Formula	Case	Theory	Remark	Result
aqueous cleavage of the Zn-O bond of Zn(OH)(H2O)2-OSn(OH)3 (a cluster model of an oxide of In, Ga, Zn or Sn, such as IGZO or ITO) by H2O2 (keeping its O-O bond)	3 additional explicit water molecules, 1 M etchant, pathway in which the metal first binds the incoming group	r2SCAN-D4/SMD//B3LYP-D4	this method missed its lab check; includes the metal's uptake of water; the metal may hold too few waters; forms with a further bridge, which can be much lower, were left out	reactant-complex free energy at 25 °C, referenced to the free reactants -79.0 kJ/mol; ΔG‡(TS1) vs. separated reactants (Zn–O formation, 25 °C) -62.5 kJ/mol; relative Gibbs energy ΔG of the intermediate (bond uncleaved, incoming non-water group bound to the metal, 25 °C, separated reactants as zero) -69.0 kJ/mol; Gibbs energy of the second transition state relative to the separated reactants (2 Zn-O bonds break, 25 °C) -56.7 kJ/mol; relative Gibbs energy of the post-reaction complex (25 °C, separated reactants as zero) -61.0 kJ/mol
neutral Pt atom interacting with a neutral Hg atom in vacuum	lowest state found, E(AB) − E(A) − E(B)	scalar-relativistic CCSD(T)	not checked against measurements; lacks spin-orbit coupling, which matters here	V(r = 1.2 Å) 152.1 eV; V(r = 1.3 Å) 98.88 eV; V(r = 1.4 Å) 64.12 eV; V(r = 1.5 Å) 41.32 eV; V(r = 1.6 Å) 26.27 eV; V(r = 1.8 Å) 9.779 eV
GaP	Cu at an interstitial site (Cu_{i}), 1×10²⁰ cm⁻³ of defects in the +1 charge state, neglecting phonon-carrier scattering	PBEsol (partly with r2SCAN force constants) + T-matrix and Boltzmann transport	the same calculation in r2SCAN missed its lab check on dopants that give free carriers; the defect's scattering is probably a little low; may not be converged in the phonon mesh	lattice thermal conductivity κL at 200 K 48.7 W/(m·K); lattice thermal conductivity κL at 400 K 26.7 W/(m·K); lattice thermal conductivity κL at 600 K 19.0 W/(m·K)
an isolated pair of neutral Si and Br atoms	lowest electronic state found, classical scattering by the repulsive part of the potential, by centre-of-mass energy	scalar-relativistic MP2	not checked against measurements	momentum-transfer cross section at 100 eV 3.67 Å²; momentum-transfer cross section at 300 eV 2.06 Å²; momentum-transfer cross section at 1000 eV 1.02 Å²; momentum-transfer cross section at 3000 eV 0.470 Å²
C11b-phase WSi2 bicrystal boundary of symmetric tilt type, with grain boundary plane (305) and rotation axis [010]	-	r2SCAN	a lower structure may exist	nearest-neighbor Si-Si distance 2.23 Å; minimum Si–W interatomic distance 2.45 Å; nearest-neighbor W-W distance 2.99 Å
substitutional F at the O site in amorphous InGaZnO4	where the host O atom was bonded to Zn at 1.92, 1.95 and 2.22 Å and to In at 2.09 Å	r2SCAN	a learned potential made the glass; not checked against measurements; one site in one model	reaction energy for filling the oxygen vacancy with ½F2 (charge state 0 → +1, Fermi level at the CBM, negative if favorable) -4.79 eV; reaction energy for filling the oxygen vacancy with ½F2 (charge state +2 → +1, Fermi level at the CBM, negative if favorable) -4.69 eV
gaseous SiF(OH)2	name: fluorodihydroxosilicon	ωB97M-V//ωB97X-D3(BJ)	not checked against measurements	vertical ionization potential 8.82 eV; first adiabatic ionization energy 7.32 eV; electron affinity at the fixed neutral geometry 1.02 eV; adiabatic EA 1.78 eV; VDE of the anion 2.67 eV
aqueous conversion of [Ni(C2H4NO2)(OH)(H2O)3] (octahedral, triplet, ligand bound by 1 amine N and 1 carboxyl O) to [Ni(C2H4NO2)(OH)(H2O)4] (octahedral, triplet, ligand bound by 1 amine N)	balanced by liquid water; ligand, in any protonation state: glycinate	PBE0-D3(BJ)/SMD//B3LYP-D4 with no outer waters	not checked against measurements	Gibbs energy change under standard-state conditions at 25 °C 29.6 kJ/mol
bare C54-TiSi2(001)	HfCl4 adsorbed on a full inhibitor layer of bis(dimethylamino)dimethylsilane (bound by SiMe2(NMe2)2 → SiC4H12N* + C2H6N*; 1.3 per nm²), less one molecule per cell,, 1.57 nm² cell, gas at 10 Pa	transition-state theory on rev-vdW-DF2//r2SCAN+rVV10	not checked against measurements; its electronic state is in doubt; the slab has a lower form; with estimated vibrations	log₁₀ of the equilibrium fractional surface coverage of the undissociated molecule at 250 °C, reactions excluded 0.0
amorphous InGaO_x (In/Ga = 3/1)	O atom (bonded to 3 In and 1 Ga at 1.92 to 2.39 Å), quenched, defect-free, sample ID 1	r2SCAN	such values missed their lab check; a learned potential made the glass	¹⁷O quadrupolar coupling constant C_Q 4.30 MHz; ηQ 0.47
Al(CH3)I2/Mo(111) adsorption system	-	rev-vdW-DF2	this method missed its lab check on binding energies	free energy of adsorption with harmonic vibrational contributions at 200 °C and 10 Pa -2.61 eV; free energy of adsorption with harmonic vibrational contributions at 300 °C and 10 Pa -2.32 eV; free energy of adsorption with harmonic vibrational contributions at 400 °C and 10 Pa -2.03 eV
O at an interstitial site in amorphous In-Ga-Zn oxide (In:Ga:Zn = 3:2:1 at. ratio)	at a site where it rests at charge 0 as a peroxide ion, with O bonded to Ga at 1.89 Å, Ga at 2.06 Å, and O bonded to Ga at 2.08 Å, In at 2.15 Å, In at 2.34 Å	r2SCAN	a learned potential made the glass; not checked against measurements, and a related check on crystals missed; the RPA puts such levels lower in energy; one site in one model	trap depth Ec − Et (2−/0) 0.48 eV
gaseous SiCpMe3	name: (cyclopentadienyl)trimethylsilane	ωB97M-V//ωB97X-D3(BJ)	not checked against measurements	vertical ionization potential 8.12 eV; first adiabatic ionization energy 7.73 eV
ferroelectric orthorhombic HfO2	oxygen divacancy (V_{O}–V_{O}), most favourable atomic arrangement for each defect charge	HSE06	the supercell may bias an open shell's anisotropy; not checked against measurements	ΔE^f (q = +1, EF = Ev, hydrostatic, ΔV/V0 = -1.5%) -64 meV; ΔE^f (q = +1, EF = Ev, hydrostatic, ΔV/V0 = +1.5%) 45 meV; change in defect formation energy at -2% biaxial strain in the (001) plane for charge state +1, with the Fermi level at the VBM -104 meV; change in defect formation energy at +2% biaxial strain in the (001) plane for charge state +1, with the Fermi level at the VBM 10 meV; formation energy change ΔE_form at the VBM for defect charge +1 (uniaxial stress ∥ [100], -1% strain) -15 meV; formation energy change ΔE_form at the VBM for defect charge +1 (uniaxial stress ∥ [100], +1% strain) 5 meV
gas-phase dissociative electron attachment e⁻ + MoCp(NH2)2 → MoCp(NH2) + NH2⁻	-	r2SCAN-D4//ωB97X-D3(BJ)	not checked against measurements; a ground state's spin is unsure	minimum energy thermochemically required for the reaction at 0 K 2.61 eV
CH3CH(CH3)NCHCNCH(CH3)CH3* → CH3CH(CH3)NCHC* + CH3CH(CH3)N* on Si-terminated CoSi2(111)	-	rev-vdW-DF2	this method missed its lab check	forward activation barrier from the adsorbed reactant 1.16 eV